Computed values

- LiCuSc2Se4 (space group I-42m), +3.6% shear strain between [100] and [001]: r2SCAN average nearest-neighbor distance 2.491 Å, shortest center-to-vertex distance in the Cu coordination polyhedron 2.443 Å, maximum distance from Cu to its first-shell neighbors 2.453 Å
- magnesium orthogermanate (Mg2GeO4) (space group Imma), +2% uniaxial strain along [001], other dimensions held: HSE06 average nearest-neighbor distance 1.867 Å, shortest center-to-vertex distance in the Mg coordination polyhedron 2.043 Å, maximum distance from Mg to its first-shell neighbors 2.166 Å
- Cu5Ge (copper germanide) (space group R32), +2.4% biaxial strain in the (0001) plane, other dimensions held: r2SCAN average nearest-neighbor distance 2.584 Å, shortest center-to-vertex distance in the Ge coordination polyhedron 2.590 Å, maximum distance from Ge to its first-shell neighbors 2.634 Å
- magnesium metastannate (MgSnO3) (space group P21/m), on the lattice of MgGeO3: HSE06+D3 average nearest-neighbor distance 1.923 Å, average Sn-site bond length (4 nearest neighbors) 1.926 Å
- Ga4P2AsSb (space group P-42m), on the lattice of In4P2AsSb: r2SCAN average nearest-neighbor distance 2.624 Å, average Ga-site bond length (4 nearest neighbors) 2.651 Å
- AlBiO3 (aluminum bismuth oxide) (space group C2/m), +2% biaxial strain in the (001) plane, other dimensions held: HSE06 average nearest-neighbor distance 1.926 Å, shortest center-to-vertex distance in the O coordination polyhedron 1.850 Å, maximum distance from O to its first-shell neighbors 2.075 Å
- NiRh2Zn3 intermetallic (space group P4/mmm), on the lattice of NiAu2Zn3: r2SCAN average nearest-neighbor distance 2.634 Å, average Rh-site bond length (13 nearest neighbors) 2.804 Å
- LuPd4In intermetallic (space group F-43m), on the lattice of LuCu4In: r2SCAN average nearest-neighbor distance 2.652 Å, average Pd-site bond length (6 nearest neighbors) 2.512 Å
- NaAlS2 (sodium aluminum sulfide) (space group R-3m), on the lattice of AgAlS2: r2SCAN average nearest-neighbor distance 2.390 Å, average Na-site bond length (2 nearest neighbors) 2.404 Å
- MgZr3N (space group Pmmm), -3.6% biaxial strain in the (100) plane, other dimensions held: r2SCAN average nearest-neighbor distance 2.376 Å, shortest center-to-vertex distance in the Zr coordination polyhedron 2.133 Å, maximum distance from Zr to its first-shell neighbors 2.243 Å
- 4H-tin disulfide, +1.5% shear strain between [1-100] and [11-20]: HSE06+D3 average nearest-neighbor distance 2.546 Å, shortest center-to-vertex distance in the S coordination polyhedron 2.546 Å, maximum distance from S to its first-shell neighbors 2.568 Å
- BaSrScNbO6 (space group Cm), +1% biaxial strain in the (001) plane, other dimensions held: r2SCAN average nearest-neighbor distance 2.153 Å, shortest center-to-vertex distance in the Sr coordination polyhedron 2.661 Å, maximum distance from Sr to its first-shell neighbors 3.140 Å
- Mg4HgS2Se3 (space group R3m), +2.4% shear strain between [11-20] and [0001]: HSE06 average nearest-neighbor distance 2.514 Å, shortest center-to-vertex distance in the Se coordination polyhedron 2.548 Å, maximum distance from Se to its first-shell neighbors 2.648 Å
- Hf4Ga2CN (space group P-3m1), on the lattice of Ti4Ga2CN: r2SCAN average nearest-neighbor distance 2.291 Å, average Hf-site bond length (3 nearest neighbors) 2.154 Å
- rock-salt SnTe (space group Fm-3m), +3% uniaxial strain along [110], other dimensions held: PBEsol average nearest-neighbor distance 3.136 Å, shortest center-to-vertex distance in the Sn coordination polyhedron 3.136 Å, maximum distance from Sn to its first-shell neighbors 3.183 Å
- ZrV2Mo3 intermetallic (space group Cmmm), on the lattice of TiV2Mo3: PBEsol average nearest-neighbor distance 2.571 Å, average Zr-site bond length (8 nearest neighbors) 2.697 Å